YPdAuSi$_2$ [I$\bar{4}$m2] by PBEsol + spin-orbit coupling → Drude plasma energy 5.3 eV, Fermi velocity v$_F$ (rms) 0.78 ×10⁶ m/s, logarithmic average phonon frequency ω$_{log}$ 15 meV, root-mean-square phonon energy ħω_2 weighted by electron–phonon coupling 22 meV, λ⟨(ħω)²⟩ 150 meV², phonon energy at which the cumulative electron-phonon coupling λ(ω) reaches half its total 14 meV
VWMo [I4mm] by PBEsol + spin-orbit coupling → plasma frequency along the a axis 7.0 eV, c-axis plasma frequency 6.3 eV
Ta$_2$C [Pnnm] by PBEsol + spin-orbit coupling → Drude plasma energy 2.5 eV, Fermi velocity v$_F$ (rms) 0.37 ×10⁶ m/s, logarithmic average phonon frequency ω$_{log}$ 22 meV, root-mean-square phonon energy ħω_2 weighted by electron–phonon coupling 36 meV, λ⟨(ħω)²⟩ 280 meV², phonon energy at which the cumulative electron-phonon coupling λ(ω) reaches half its total 19 meV
La$_2$CuSb$_4$ [P$\bar{4}$m2] by PBEsol + spin-orbit coupling → plasma frequency along the a axis 5.2 eV, c-axis plasma frequency 1.6 eV
BaIr$_2$P$_2$ [I4/mmm] by r2SCAN → Drude plasma energy 4.3 eV, Fermi velocity v$_F$ (rms) 0.54 ×10⁶ m/s, density of states at the Fermi level for both spins 0.49 per eV per atom, EPC constant λ 0.59, λ$_{tr}$ 0.62, λ$_{tr}$-weighted median phonon energy 13 meV
Y$_3$Au$_2$ [P4/mbm] by PBEsol + spin-orbit coupling → plasma frequency along the a axis 1.3 eV, c-axis plasma frequency 2.1 eV
FeCo3 [P4/mmm] by PBEsol → ω$_p$ for majority-spin electrons 5.1 eV, Fermi-level DOS of majority-spin electrons 0.19 per eV per atom, λ (majority spin) 0.13, transport e-ph coupling strength of majority-spin electrons 0.10, Drude plasma energy ħω_p in the minority-spin channel 4.2 eV, N(E$_F$) for minority spin 0.88 per eV per atom
Ta$_2$V$_3$Si [P6$_3$/mmc] by r2SCAN → plasma frequency along the a axis 3.1 eV, c-axis plasma frequency 4.0 eV
YNiIn$_2$ [Cmcm] by r2SCAN → Drude plasma energy 3.7 eV, Fermi velocity v$_F$ (rms) 0.52 ×10⁶ m/s, density of states at the Fermi level for both spins 0.40 per eV per atom, EPC constant λ 0.26, λ$_{tr}$ 0.27, λ$_{tr}$-weighted median phonon energy 13 meV
ScMgRh4Al2 [P4/mmm] by r2SCAN → plasma frequency along the a axis 4.2 eV, c-axis plasma frequency 4.5 eV
HfSn [P2$_1$3] by PBEsol + spin-orbit coupling → Drude plasma energy 3.1 eV, Fermi velocity v$_F$ (rms) 0.29 ×10⁶ m/s, density of states at the Fermi level for both spins 0.93 per eV per atom, EPC constant λ 1.12, λ$_{tr}$ 1.08, λ$_{tr}$-weighted median phonon energy 7.8 meV
ScZrAl4 [F-43m] by r2SCAN → Drude plasma energy 2.8 eV, Fermi velocity v$_F$ (rms) 0.41 ×10⁶ m/s, density of states at the Fermi level for both spins 0.32 per eV per atom, EPC constant λ 0.11, λ$_{tr}$ 0.12, λ$_{tr}$-weighted median phonon energy 25 meV
EuAuP [P6$_3$/mmc] by PBEsol → ω$_p$ for majority-spin electrons 1.5 eV, Fermi-level DOS of majority-spin electrons 0.31 per eV per atom, λ (majority spin) 0.17, transport e-ph coupling strength of majority-spin electrons 0.19, Drude plasma energy ħω_p in the minority-spin channel 0.70 eV, N(E$_F$) for minority spin 0.011 per eV per atom
Ta$_4$NbRh [Cmmm] by r2SCAN → Drude plasma energy 5.0 eV, Fermi velocity v$_F$ (rms) 0.57 ×10⁶ m/s, logarithmic average phonon frequency ω$_{log}$ 17 meV, root-mean-square phonon energy ħω_2 weighted by electron–phonon coupling 19 meV, λ⟨(ħω)²⟩ 95 meV², phonon energy at which the cumulative electron-phonon coupling λ(ω) reaches half its total 18 meV
Li$_4$RhH$_4$ [I4/m] by r2SCAN → Drude plasma energy 4.0 eV, Fermi velocity v$_F$ (rms) 0.66 ×10⁶ m/s, logarithmic average phonon frequency ω$_{log}$ 43 meV, root-mean-square phonon energy ħω_2 weighted by electron–phonon coupling 79 meV, λ⟨(ħω)²⟩ 2000 meV², phonon energy at which the cumulative electron-phonon coupling λ(ω) reaches half its total 44 meV
Ti$_5$Si$_3$O [P6$_3$/mcm] by r2SCAN → plasma frequency along the a axis 2.2 eV, c-axis plasma frequency 3.4 eV
Hf4GaGe [I422] by PBEsol + spin-orbit coupling → Drude plasma energy 3.5 eV, Fermi velocity v$_F$ (rms) 0.37 ×10⁶ m/s, logarithmic average phonon frequency ω$_{log}$ 14 meV, root-mean-square phonon energy ħω_2 weighted by electron–phonon coupling 15 meV, λ⟨(ħω)²⟩ 81 meV², phonon energy at which the cumulative electron-phonon coupling λ(ω) reaches half its total 13 meV
Sc2MgRh4Ga [P4/mmm] by r2SCAN → plasma frequency along the a axis 4.5 eV, c-axis plasma frequency 4.5 eV
Pd3Te2 [Cmcm] by r2SCAN → Drude plasma energy 4.8 eV, Fermi velocity v$_F$ (rms) 0.58 ×10⁶ m/s, logarithmic average phonon frequency ω$_{log}$ 8.7 meV, root-mean-square phonon energy ħω_2 weighted by electron–phonon coupling 10 meV, λ⟨(ħω)²⟩ 81 meV², phonon energy at which the cumulative electron-phonon coupling λ(ω) reaches half its total 8.7 meV
beta-V$_2$N [P$\bar{3}$1m] by r2SCAN → Drude plasma energy 3.5 eV, Fermi velocity v$_F$ (rms) 0.30 ×10⁶ m/s, density of states at the Fermi level for both spins 0.53 per eV per atom, EPC constant λ 0.45, λ$_{tr}$ 0.46, λ$_{tr}$-weighted median phonon energy 26 meV
CaZn2Al2 [I4/mmm] by r2SCAN → Drude plasma energy 6.4 eV, Fermi velocity v$_F$ (rms) 0.94 ×10⁶ m/s, density of states at the Fermi level for both spins 0.33 per eV per atom, EPC constant λ 0.32, λ$_{tr}$ 0.31, λ$_{tr}$-weighted median phonon energy 21 meV
LiBaGe$_2$ [Pnma] by r2SCAN → plasma frequency along the a axis 3.6 eV, plasma frequency along the b axis 3.4 eV, c-axis plasma frequency 0.85 eV
D022 TaPd3 [I4/mmm] by r2SCAN → plasma frequency along the a axis 4.8 eV, c-axis plasma frequency 4.1 eV
BaAg$_5$ [P6/mmm] by r2SCAN → Drude plasma energy 5.2 eV, Fermi velocity v$_F$ (rms) 0.60 ×10⁶ m/s, density of states at the Fermi level for both spins 0.65 per eV per atom, EPC constant λ 0.53, λ$_{tr}$ 0.61, λ$_{tr}$-weighted median phonon energy 7.9 meV
BaIr$_2$B$_2$ [I4/mmm] by r2SCAN → Drude plasma energy 3.2 eV, Fermi velocity v$_F$ (rms) 0.57 ×10⁶ m/s, density of states at the Fermi level for both spins 0.22 per eV per atom, EPC constant λ 0.30, λ$_{tr}$ 0.30, λ$_{tr}$-weighted median phonon energy 23 meV
SrPtGe3 [I4mm] by r2SCAN → plasma frequency along the a axis 5.0 eV, c-axis plasma frequency 4.2 eV
ScRuGe [P$\bar{6}$2m] by r2SCAN → plasma frequency along the a axis 0.65 eV, c-axis plasma frequency 4.9 eV
YAlSi [Cmcm] by r2SCAN → Drude plasma energy 4.3 eV, Fermi velocity v$_F$ (rms) 0.71 ×10⁶ m/s, density of states at the Fermi level for both spins 0.28 per eV per atom, EPC constant λ 0.27, λ$_{tr}$ 0.27, λ$_{tr}$-weighted median phonon energy 26 meV
Bi-IV [Cmce] by PBEsol + spin-orbit coupling → Drude plasma energy 4.1 eV, Fermi velocity v$_F$ (rms) 0.59 ×10⁶ m/s, density of states at the Fermi level for both spins 0.56 per eV per atom, EPC constant λ 2.27, λ$_{tr}$ 2.25, λ$_{tr}$-weighted median phonon energy 3.7 meV [observed: Bi (amorphous): electron–phonon coupling constant 2.46 (tunnelling)]
Ta$_4$C$_3$ [R3m] by PBEsol + spin-orbit coupling → plasma frequency along the a axis 2.1 eV, c-axis plasma frequency 1.8 eV
CuAl [Pnma] by r2SCAN → plasma frequency along the a axis 7.2 eV, plasma frequency along the b axis 6.8 eV, c-axis plasma frequency 6.8 eV
Ni5Ge3 [C2/c] by PBEsol → Drude plasma energy 3.5 eV, Fermi velocity v$_F$ (rms) 0.30 ×10⁶ m/s, logarithmic average phonon frequency ω$_{log}$ 14 meV, root-mean-square phonon energy ħω_2 weighted by electron–phonon coupling 18 meV, λ⟨(ħω)²⟩ 120 meV², phonon energy at which the cumulative electron-phonon coupling λ(ω) reaches half its total 14 meV